Computed values

- As1 K2 Pb2 Sb1 (P3m1, No. 156), germanium at the antimony position (GeSb), 1 out of 4: PET-MAD-S 1.6 (machine-learned potential) substitution energy 1.0 eV
- Al5 Ni2 Zr1 (I4/mmm, No. 139), titanium at the zirconium position (TiZr), 1 out of 5: PET-OMAD-S (machine-learned potential) substitution energy 0.5 eV
- Cu2 Fe1 S4 Si1 (Pmn2_1, No. 31), indium at the silicon position (InSi), 1 out of 4: r2SCAN+rVV10 substitution energy 0.6 eV
- Ge1 Si1 (Pmm2, No. 25), cobalt at the silicon position (CoSi) (site 3 of 5), 1 out of 16: DFT-PBEsol substitution energy 1.4 eV
- BaCu4Se3 (Cmcm), Cl substituting for Se (6-fold site), 1 in 12: PET-OMAD-S (machine-learned potential) substitution energy 0.1 eV
- Sn5S9Se (P3m1), Ge substituting for Sn (site 5 of 5), 1 in 15: DFT-r2SCAN (remark: doubtful: it includes the strain energy of another functional's geometry) substitution energy 1.0 eV
- Ba2CuGa7 (C222), Sn substituting for Ga (site 1 of 5), 1 in 21: DFT-r2SCAN substitution energy 0.2 eV
- Ca3 Ga1 Ir2 (R-3c, No. 167), germanium at the gallium position (GeGa), 1 out of 4: MS1 (remark: doubtful: it includes the strain energy of another functional's geometry) substitution energy -0.4 eV
- Co4 Ti1 W1 (P-6m2, No. 187), vanadium at the titanium position, 1 out of 6: DFT-r2SCAN substitution energy 0.5 eV
- Rh1 Sn2 (I4/mcm, No. 140), niobium at the rhodium position (NbRh), 1 out of 8: DFT-r2SCAN substitution energy 1.3 eV
- Ca5Ge3 (I4/mcm), Si substituting for Ge (8-fold site), 1 in 12: rSCAN (remark: doubtful: it includes the strain energy of another functional's geometry) substitution energy 0.6 eV
- cubic TiAl3, molybdenum at the titanium position (MoTi), 1 out of 8: SevenNet-0 (machine-learned potential) substitution energy 0.7 eV
- Hf1 Ni1 Pt2 (P4/mmm, No. 123), scandium at the hafnium position (ScHf), 1 out of 8: PET-OMat-S (machine-learned potential) substitution energy -0.2 eV
- Cu3Au-type MnPt3, silicon at the platinum position (SiPt), 1 out of 24: MACE-MPA-0 (machine-learned potential) substitution energy -0.4 eV
- Ba2 O18 Ru7 (P-1, No. 2), germanium at the oxygen position (GeO) (site 3 of 9), 1 out of 18: DFT-HSE06 (remark: doubtful: it includes the strain energy of another functional's geometry) substitution energy 1.6 eV
- Cs3 Na1 Pb4 (P2_1/m, No. 11), arsenic at the lead position (AsPb) (5-fold site), 1 out of 16: DFT-HSE06 (remark: doubtful: it includes the strain energy of another functional's geometry) substitution energy 0.3 eV
- Nb1 Ru3 Si2 (P4/mmm, No. 123), tungsten at the niobium position (WNb), 1 out of 4: PET-OMAD-S (machine-learned potential) substitution energy 0.5 eV
- LiIrBi2O6 (R3), Sb substituting for Bi (site 2 of 2), 1 in 6: rMS-RPBEl (remark: doubtful: it includes the strain energy of another functional's geometry) substitution energy -0.2 eV
- Ge6 Rh7 Sc4 (Im-3m, No. 229), silicon at the germanium position (SiGe), 1 out of 12: PET-OMat-S (machine-learned potential) substitution energy -0.4 eV
- cubic antiperovskite Ca3SnO, carbon at the oxygen position (CO), 1 out of 8: MACE-MPA-0 (machine-learned potential) substitution energy 7.2 eV
- Au1 In1 Sn1 (Cm, No. 8), zinc at the indium position (ZnIn) (site 2 of 4), 1 out of 12: DFT-HSE06 substitution energy 0.2 eV
- rock-salt TiC (Fm-3m), Cl substituting for C, 1 in 27: MS0 (remark: doubtful: it includes the strain energy of another functional's geometry) substitution energy 0.8 eV
- YSc2CBi (P2/m), Ge substituting for Bi, 1 in 6: DFT-r2SCAN substitution energy -0.3 eV
- Cr3 Fe1 Mo2 (R-3m, No. 166), lead at the molybdenum position (PbMo), 1 out of 8: MACE-MPA-0 (machine-learned potential) substitution energy 1.4 eV
- NiAl3 (Pmmm), Co substituting for Ni, 1 in 8: DFT-r2SCAN (remark: doubtful) substitution energy 0.3 eV
- Al3 As1 In1 P3 (P1, No. 1), germanium at the aluminum position (GeAl) (site 2 of 3), 1 out of 12: MACE-MPA-0+D3(BJ) (machine-learned potential) substitution energy 1.2 eV
- C3 Hf8 N2 (C2/m, No. 12), selenium at the carbon position (SeC) (site 2 of 2), 1 out of 6: DFT-r2SCAN substitution energy 2.8 eV
- chalcopyrite ZnSnAs2 (I-42d), Sc substituting for Zn, 1 in 8: DFT-PBEsol substitution energy -0.4 eV
- Cu1 Sr1 (P6_3/mmc, No. 194), platinum at the copper position (PtCu) (site 2 of 2), 1 out of 16: DFT-HSE06 (remark: doubtful) substitution energy -1.7 eV
- double perovskite Sr2AlTaO6, arsenic at the oxygen position (AsO), 1 out of 24: MACE-MPA-0 (machine-learned potential) substitution energy 8.8 eV
- Al4 As3 In1 P2 (I-4m2, No. 119), titanium at the indium position (TiIn), 1 out of 5: DFT-r2SCAN substitution energy -0.2 eV
- Li2 O3 Si1 (Cmc2_1, No. 36), boron at the silicon position (BSi), 1 out of 6: DFT-PBEsol substitution energy 3.5 eV